Calculated properties

1. interstitial H in a stack of orthorhombic Hf0.5Zr0.5O2 between TiN(111) electrodes with 5.6 more O per nm², in the electrode, 2.6 Å from interface 1, 6.3×10¹³ cm⁻²: r²SCAN (remark: one site in one model) distance from the H atom to its nearest bonded neighbour, Ti 1.74 Å, Bader effective charge of the H atom (negative = electrons gained) -0.42 e